[BLYP] rhombohedral ordered Mg₀.₈Zn₀.₂Se (R3m): mean electron mass = 0.17 electron masses
[hybrid DFT (HSE06)] cubic MgScCu₂ intermetallic (Fm-3m) (remark: without LO-TO splitting): top optical phonon = 268 cm⁻¹